Computed values

Compound; Space group; System; Functional; Theoretical electronic band gap [eV]
ordered ScIn₀.₈Ga₀.₂; #123; -; GGA-PBEsol; 0.00
ordered MgS₀.₂₅Se₀.₅Te₀.₂₅; #25; P = 2 GPa; HSE06@PBE; 2.82